Formula; Space group; System; Method; Remark; Result
amorphous SiO2 terminated with 2.1 OSiMe3 and 2.1 OH per nm²; -; "C atom (in C5H8O2; bonded to 3 H and C; one of 2 alike) of reacted acetylacetone (enol) (turned into C6H11O2 (with CH3 from the slab, on Si)), coverage 0.69 × 10¹⁴ cm⁻²"; r2SCAN ΔSCF on r2SCAN+rVV10 geometries; "not checked against measurements; one small patch, and a learned potential made the glass; the surface is metastable, as it has a lower form; other products may be lower"; "core-level C 1s binding-energy shift relative to C bonded to 3 H and C in gaseous Hacac, a mean over 2 such atoms -1.60 eV; initial-state part of the C 1s shift (relative to C bonded to 3 H and C in gaseous Hacac, a mean over 2 such atoms) -0.74 eV; final-state (screening) part of the C 1s shift (relative to C bonded to 3 H and C in gaseous Hacac, a mean over 2 such atoms) -0.86 eV"
clean m-HfO2(-111); -; "C atom (in C5HF6O2; bonded to O and 2 C; one of 2 alike) of reacted hexafluoroacetylacetone (enol) (split into C5HF6O2 (on Hf) and H (on O)), coverage 0.76 × 10¹⁴ cm⁻²"; PBEsol ΔSCF on r2SCAN+rVV10 geometries; "not checked against measurements; other products may be lower; less sure, as electrons probably drifted into a level that the hole pulls down"; core-level C 1s binding-energy shift (relative to C bonded to O and 2 C in gaseous Hhfac, a mean over 2 such atoms) -1.50 eV
bare Mo(110) slab; -; "C atom (bonded to 3 C and Ru; one of 2 alike) of intact adsorbed (2,4-dimethylpentadienyl)(ethylcyclopentadienyl)ruthenium, coverage 0.89 × 10¹⁴ cm⁻²"; PBEsol ΔSCF on r2SCAN+rVV10 geometries; "not checked against measurements; partly dissociated, with a bond stretched by over 18%"; core-level C 1s binding-energy shift (relative to C bonded to 3 C and Ru in gaseous Ru(EtCp)(dmpd), a mean over 2 such atoms, after adding the adsorbate-free surface's work function) -0.62 eV
hydroxyl-covered monoclinic ZrO2(-111) with a bridging OH density of 4.5 × 10¹⁴ cm⁻²; -; "C atom (in C6H16HfN2; bonded to 3 H and C; one of 2 alike) of the adsorbed product of the step O-H* + O-Hf(NEtMe)3* → (O)2Hf(NEtMe)2* + HNEtMe (earlier: Hf(NEtMe)4 binds at O-H and loses NEtMe as HNEtMe), coverage 0.75 × 10¹⁴ cm⁻²"; r2SCAN ΔSCF on r2SCAN+rVV10 geometries; "not checked against measurements; the product may have lower forms"; "C 1s BE shift referenced to C attached to 3 H and one C in TEMAHf vapor -0.59 eV; initial-state term of the C 1s core-level shift versus C with 3 H and C neighbours in Hf(NEtMe)4 vapour 0.11 eV; final-state part of the C 1s binding-energy shift vs. C bonded to 3 H and C in gas-phase Hf(NEtMe)4 -0.70 eV"
hydroxylated hexagonal La2O3(0001) with a surface OH concentration of 10.0 × 10¹⁴ cm⁻²; -; "C atom (in C4H13N2OZr; bonded to 3 H and N; one of 4 alike) of the adsorbed product of the step O-Zr(NMe2)3* + H2O → O-Zr(NMe2)2(OH)* + HNMe2 (earlier: Zr(NMe2)4 binds at O-H and loses NMe2 as HNMe2), coverage 0.83 × 10¹⁴ cm⁻²"; PBEsol ΔSCF on r2SCAN+rVV10 geometries; "not checked against measurements; one of several forms of this termination; the surface is metastable, as it has a lower form; the product may have lower forms; a little less sure, as it converged slowly"; C 1s CLS relative to gas-phase Zr(NMe2)4 reference (C bonded to 3 H and N, mean over 8 atoms) -1.74 eV
bare Ru(0001); -; "C atom (in C14H17Ru; bonded to H, 2 C and Ru, and to 2 Ru of the surface) of the adsorbed product of the step Ru(EtCp)2 → C14H17Ru* + H* (Ru(EtCp)2 dissociates at a C-H bond of an ethyl's CH3), coverage 0.99 per nm²"; r2SCAN ΔSCF on r2SCAN+rVV10 geometries; "not checked against measurements; the product may have lower forms"; "core-level C 1s binding-energy shift (relative to C bonded to H, 2 C and Ru in gaseous Ru(EtCp)2, the lower in binding energy of 2 such, after adding the adsorbate-free surface's work function) 0.73 eV; initial-state part of the C 1s shift (relative to C bonded to H, 2 C and Ru in gaseous Ru(EtCp)2, the lower in binding energy of 2 such, after adding the adsorbate-free surface's work function) 3.03 eV; final-state (screening) part of the C 1s shift (relative to C bonded to H, 2 C and Ru in gaseous Ru(EtCp)2, the lower in binding energy of 2 such, after adding the adsorbate-free surface's work function) -2.30 eV"
surface-hydroxylated anatase TiO2(001) (4.7 OH_t/nm²); -; C atom (bonded to 2 H and 2 C) of intact adsorbed Si(nPr)(OMe)3, coverage 0.78 × 10¹⁴ cm⁻²; r2SCAN ΔSCF on r2SCAN+rVV10 geometries; "not checked against measurements; the real surface's full reconstruction is left out"; "core-level C 1s binding-energy shift (relative to C bonded to 2 H and 2 C in gaseous Si(nPr)(OMe)3) -0.56 eV; initial-state part of the C 1s shift (relative to C bonded to 2 H and 2 C in gaseous Si(nPr)(OMe)3) 0.57 eV; final-state (screening) part of the C 1s shift (relative to C bonded to 2 H and 2 C in gaseous Si(nPr)(OMe)3) -1.13 eV"
clean TiN(100) slab; -; "C atom (in C4H10O3P; bonded to 2 H, C and P) of reacted BuPO3H2 (split into C4H10O3P (on Ti) and H (on Ti)), coverage 0.56 × 10¹⁴ cm⁻²"; r2SCAN ΔSCF on r2SCAN+rVV10 geometries; "not checked against measurements; other products may be lower; the hole is probably overscreened in this small cell; a charge-transfer final state, so the main line may lie higher"; "core-level C 1s binding-energy shift (relative to C bonded to 2 H, C and P in gaseous BuPO3H2, after adding the adsorbate-free surface's work function) -2.16 eV; final-state (screening) part of the C 1s shift (relative to C bonded to 2 H, C and P in gaseous BuPO3H2, after adding the adsorbate-free surface's work function) -1.30 eV"
clean RuAl(110) slab; -; C atom (bonded to 3 H and Al, and to Ru of the surface) of intact adsorbed AlMe2(OiPr), coverage 1.00 × 10¹⁴ cm⁻²; RPBE ΔSCF on r2SCAN+rVV10 geometries; "not checked against measurements; at best metastable, as a reacted form is lower"; core-level C 1s binding-energy shift (relative to C bonded to 3 H and Al in gaseous AlMe2(OiPr), 1.95 Å from its heavy neighbour, after adding the adsorbate-free surface's work function) -1.31 eV
4H-SiC; P63mc; Si on C's site next to Ti on Si's site, 4H polytype, charge 0, on the C site with 4 Si at 1.89 Å and the Si site with 4 C at 1.88 to 1.89 Å, atom: C with 3 Si at 1.85 to 1.87 Å and 1 Ti at 2.00 Å, 2.0 Å from the defect; HSE06 ΔSCF on r2SCAN geometries; such values missed their lab check; "carbon 1s core-electron binding energy minus its value at the same site in the defect-free lattice -0.61 eV; C 1s binding energy minus its site-averaged value in the defect-free lattice -0.64 eV"
4H-SiC(11-20)/SiO2 interface structure; -; "C atom (bonded to 1 H at 1.09 Å and 3 Si at 1.86 to 1.90 Å; bonded to the added H; 2.2 Å into the 4H-SiC from the interface) at a Si vacancy with added 2 H (charge 0; 2.1 Å into the 4H-SiC from the interface) in a stack"; HSE06 ΔSCF; "atoms' shifts narrowly missed their lab check; one small model of the interface"; C 1s binding energy shift with respect to the same atom without the defect -0.06 eV
pristine β-Si3N4(0001); -; "C atom (bonded to 3 H and C; 1.8 Å above the adsorbate-free surface's top heavy atom) of intact adsorbed Ti(OiPr)4, coverage 0.67 × 10¹⁴ cm⁻²"; PBEsol ΔSCF on r2SCAN+rVV10 geometries; "not checked against measurements; the surface is metastable, as it has a lower form"; core-level C 1s binding-energy shift (relative to C bonded to 3 H and C in gaseous Ti(OiPr)4) 0.56 eV
hydroxylated w-ZnO(0001) with a bridging OH coverage of 5.6 nm⁻²; -; "C atom (in C4H10In; bonded to 3 H and C; one of 2 alike) of the adsorbed product of the step O-H* + InEt3 → O-InEt2* + C2H6, coverage 0.92 × 10¹⁴ cm⁻²"; r2SCAN ΔSCF on r2SCAN+rVV10 geometries; "not checked against measurements; the slab has an unscreened polarization field; the product may have lower forms"; "core-level C 1s binding-energy shift (relative to C bonded to 3 H and C in gaseous InEt3) -2.09 eV; initial-state part of the C 1s shift (relative to C bonded to 3 H and C in gaseous InEt3) -0.77 eV; final-state (screening) part of the C 1s shift (relative to C bonded to 3 H and C in gaseous InEt3) -1.32 eV"
bare Cu(111); -; "C atom (bonded to 3 H and N; one of 4 alike) of intact adsorbed Zr(NEtMe)4, coverage 0.67 per nm²"; PBEsol ΔSCF on r2SCAN+rVV10 geometries; not checked against measurements; core-level C 1s binding-energy shift (relative to C bonded to 3 H and N in gaseous Zr(NEtMe)4, a mean over 4 such atoms, after adding the adsorbate-free surface's work function) -0.61 eV
h-BN; -; C_B-H_i associate, at the measured lattice, charge 0, atom: C with 1 H at 1.09 Å and 3 N at 1.48 Å, part of the defect; HSE06 ΔSCF on r2SCAN geometries; such values missed their lab check; C 1s BE shift referenced to the carbon-on-nitrogen defect with charge -1 8.08 eV
adsorbate-free cubic-phase TaN(100) with structural distortion; -; "C atom (bonded to 3 H and N; one of 2 alike) of intact adsorbed HNMe2, coverage 0.65 × 10¹⁴ cm⁻²"; PBEsol ΔSCF on r2SCAN+rVV10 geometries; "not checked against measurements; the thin slab distorts; the surface is metastable, as it has a lower form; the slab is probably too thin, so it may be 0.4 eV off"; core-level C 1s binding-energy shift (relative to C bonded to 3 H and N in gaseous HNMe2, after adding the adsorbate-free surface's work function) -1.17 eV
clean (100) surface of germanium with p(2×2) ordering of buckled dimers; -; "C atom (in C9H17N2Zr; bonded to 3 H and N; one of 4 alike) of the adsorbed product of the step ZrCp(NMe2)3 → Zr(C5H5)(NMe2)2* + NMe2*, coverage 0.78 × 10¹⁴ cm⁻²"; HSE06 ΔSCF on r2SCAN+rVV10 geometries; "not checked against measurements; the product may have lower forms"; C 1s core-level shift (CLS) referenced to C with 3 H and one N as bonded neighbors in an isolated ZrCp(NMe2)3 molecule -0.21 eV
clean C54-TiSi2(001); -; C atom (bonded to 3 H and B) of intact adsorbed BMe3, coverage 0.64 × 10¹⁴ cm⁻²; r2SCAN ΔSCF on r2SCAN+rVV10 geometries; "not checked against measurements; the thin slab distorts; the surface is metastable, as it has a lower form; a bond of the surface opens"; "core-level C 1s binding-energy shift (relative to C bonded to 3 H and B in gaseous BMe3, after adding the adsorbate-free surface's work function) -2.05 eV; initial-state part of the C 1s shift (relative to C bonded to 3 H and B in gaseous BMe3, after adding the adsorbate-free surface's work function) 0.69 eV; final-state (screening) part of the C 1s shift (relative to C bonded to 3 H and B in gaseous BMe3, after adding the adsorbate-free surface's work function) -2.74 eV"
amorphous Al2O3 surface with OH at an areal density of 7.2 nm⁻²; -; "C atom (in a molecule with no bond to the surface; bonded to 2 H, C and Ru; one of 2 alike) of intact adsorbed (2,4-dimethylpentadienyl)(ethylcyclopentadienyl)ruthenium, coverage 0.90 × 10¹⁴ cm⁻²"; r2SCAN ΔSCF on r2SCAN+rVV10 geometries; "not checked against measurements; one small patch, and a learned potential made the glass; the surface is metastable, as it has a lower form"; "core-level C 1s binding-energy shift (relative to C bonded to 2 H, C and Ru in gaseous Ru(EtCp)(dmpd)) -0.25 eV; initial-state part of the C 1s shift (relative to C bonded to 2 H, C and Ru in gaseous Ru(EtCp)(dmpd)) 0.43 eV; final-state (screening) part of the C 1s shift (relative to C bonded to 2 H, C and Ru in gaseous Ru(EtCp)(dmpd)) -0.68 eV"
bare W(110) slab; -; "C atom (in C2H4; bonded to 2 H and C, and to 3 W of the surface) of the adsorbed product of the step Et* → CH2=CH2* + H* (earlier: Et is adsorbed alone), coverage 0.88 × 10¹⁴ cm⁻²"; PBEsol ΔSCF on r2SCAN+rVV10 geometries; "not checked against measurements; the product may have lower forms"; work-function-corrected C 1s BE shift (adsorbate-free surface Φ added) relative to C bonded to 3 H and C in gas-phase C2H6 -1.10 eV
GaAs; -; C_As-Sn_Ga associate, charge 0, atom: C with 3 Ga at 2.06 Å and 1 Sn at 2.21 Å, part of the defect; r2SCAN ΔSCF; "such values missed their lab check; one k-point can split like atoms by about 0.3 eV"; "C 1s BE shift referenced to the carbon-on-arsenic defect with charge -1 0.50 eV; initial-state contribution to the C 1s core-level shift relative to substitutional C on the As site in charge state -1 0.55 eV; core-hole screening contribution to the C 1s binding-energy shift with respect to substitutional C_As with charge -1 -0.05 eV"
clean bixbyite In2O3(111) surface; -; "C atom (in C5H7O2; bonded to 3 H and C; one of 2 alike) of reacted acetylacetone (enol) (split into C5H7O2 (on In) and H (on O)), coverage 0.56 × 10¹⁴ cm⁻²"; r2SCAN ΔSCF on r2SCAN+rVV10 geometries; "not checked against measurements; other products may be lower"; "core-level C 1s binding-energy shift relative to C bonded to 3 H and C in gaseous Hacac, a mean over 2 such atoms -0.78 eV; initial-state part of the C 1s shift (relative to C bonded to 3 H and C in gaseous Hacac, a mean over 2 such atoms) 0.51 eV; final-state (screening) part of the C 1s shift (relative to C bonded to 3 H and C in gaseous Hacac, a mean over 2 such atoms) -1.29 eV"
clean (100) surface of silicon with p(2×2) ordering of buckled dimers; -; "C atom (in C12H29N3Ta; bonded to 3 H and C; 1.6 Å above the adsorbate-free surface's top heavy atom; one of 2 alike) of reacted Ta(NtBu)(NEt2)3 (split into C12H29N3Ta (on Si) and C4H10N (on Si)), coverage 0.42 × 10¹⁴ cm⁻²"; PBEsol ΔSCF on r2SCAN+rVV10 geometries; "not checked against measurements; other products may be lower"; core-level C 1s binding-energy shift (relative to C bonded to 3 H and C in gaseous Ta(NtBu)(NEt2)3, C-C 1.53 Å) -0.23 eV
bare Pd(111) slab; -; C atom (bonded to H, 2 C and Ru, and to Pd of the surface) of intact adsorbed Ru(EtCp)2, coverage 0.95 × 10¹⁴ cm⁻²; RPBE ΔSCF on r2SCAN+rVV10 geometries; "not checked against measurements; partly dissociated, with a bond stretched by over 18%"; ΔEB(C 1s) after adding the work function Φ of the adsorbate-free surface, relative to C bound to H, 2 C and Ru in gaseous (EtCp)2Ru (1.43, 1.43 and 2.18 Å from its non-H neighbors) -0.28 eV
bare Co(0001) slab; -; "C atom (bonded to 3 H and N; one of 3 alike) of intact adsorbed NMe3, coverage 1.19 × 10¹⁴ cm⁻²"; r2SCAN ΔSCF on r2SCAN+rVV10 geometries; not checked against measurements; "core-level C 1s binding-energy shift (relative to C bonded to 3 H and N in gaseous NMe3, after adding the adsorbate-free surface's work function) -0.66 eV; initial-state part of the C 1s shift (relative to C bonded to 3 H and N in gaseous NMe3, after adding the adsorbate-free surface's work function) 1.66 eV; final-state (screening) part of the C 1s shift (relative to C bonded to 3 H and N in gaseous NMe3, after adding the adsorbate-free surface's work function) -2.32 eV"
pristine β-Ga2O3(010); -; "C atom (in CH3; bonded to 3 H, and to Ga of the surface) of reacted GaMe3 (split into C2H6Ga (on O) and CH3 (on Ga)), coverage 0.73 × 10¹⁴ cm⁻²"; PBEsol ΔSCF on r2SCAN+rVV10 geometries; "not checked against measurements; the surface is metastable, as it has a lower form; other products may be lower"; EB(C 1s) − EB(C 1s, C bonded to 3 H and Ga in gas-phase GaMe3) -0.43 eV
pristine Si0.5Ge0.5(100) with buckled dimers in a p(2×2) arrangement; -; "C atom (in C6H18N3Sn; bonded to 3 H and N; one of 6 alike) of reacted Sn(NMe2)4 (split into C6H18N3Sn (on Ge and Si) and C2H6N (on Si)), coverage 0.82 × 10¹⁴ cm⁻²"; r2SCAN ΔSCF on r2SCAN+rVV10 geometries; "not checked against measurements; one random arrangement of the alloy; other products may be lower"; "ΔBE(C 1s) relative to C bound to 3 H and N in TDMASn vapor -0.50 eV; initial-state component of the C 1s chemical shift with respect to C with one N and 3 H neighbours in tetrakis(dimethylamido)tin(IV) vapour 1.29 eV; final-state component of the C 1s XPS shift relative to C with 3 H and N neighbors in gaseous tetrakis(dimethylamido)tin -1.79 eV"
Pt(111)-(2×2) with 0.25 ML of O in fcc sites; -; "C atom (in C3H9Si; bonded to 3 H and Si; one of 3 alike) of reacted SiMe3Cl (split into C3H9Si (on O) and Cl (on Pt)), coverage 0.94 × 10¹⁴ cm⁻²"; RPBE ΔSCF on r2SCAN+rVV10 geometries; "not checked against measurements; other products may be lower"; BE(C 1s) + Φ(adsorbate-free surface) − BE(C 1s, C bonded to 3 H and Si in SiMe3Cl gas) -1.20 eV